Computed values

crystal, symmetry, method, result
TiAgAl, "P3m1, No. 156", MACE-MPA-0 (machine-learned potential), stiffness matrix element C44 27.75 GPa; ν (Hill average) 0.373; vL (polycrystal) 4.652 km s⁻¹; polycrystalline transverse sound velocity 2.093 km s⁻¹; Debye temperature from elastic constants 272.9 K
Cs₂LiInCl₆, "P4/mmm, No. 123", PET-OMat-S (machine-learned potential), stiffness matrix element C44 9.19 GPa
Mg₂HfGeO₆, "R3, No. 146", SevenNet-0 (machine-learned potential), stiffness matrix element C44 64.33 GPa; ν (Hill average) 0.287; vL (polycrystal) 6.361 km s⁻¹; polycrystalline transverse sound velocity 3.474 km s⁻¹; Debye temperature from elastic constants 520.0 K
Sn₃Si₅, "R3m, No. 160", PET-OMAD-S (machine-learned potential), stiffness matrix element C44 24.85 GPa
Cd2Ge, Fm-3m, DFT-r2SCAN, stiffness matrix element C44 16.48 GPa; ν (Hill average) 0.381; vL (polycrystal) 3.251 km s⁻¹; polycrystalline transverse sound velocity 1.427 km s⁻¹; Debye temperature from elastic constants 168.2 K
KLiBi2O6, R3, MACE-MPA-0 (machine-learned potential), stiffness matrix element C44 37.32 GPa; ν (Hill average) 0.253; vL (polycrystal) 4.165 km s⁻¹; polycrystalline transverse sound velocity 2.395 km s⁻¹; Debye temperature from elastic constants 325.8 K
L12 ScPt3, Pm-3m, DFT-PBE, stiffness matrix element C44 114.5 GPa; ν (Hill average) 0.297; vL (polycrystal) 4.445 km s⁻¹; polycrystalline transverse sound velocity 2.387 km s⁻¹; Debye temperature from elastic constants 314.6 K
In₂AlP₂As, "I4̄m2, No. 119", MACE-MPA-0 (machine-learned potential), stiffness matrix element C44 41.45 GPa; ν (Hill average) 0.314; empirically estimated Vickers hardness 4.604 GPa; vL (polycrystal) 5.111 km s⁻¹; polycrystalline transverse sound velocity 2.663 km s⁻¹; Debye temperature from elastic constants 302.1 K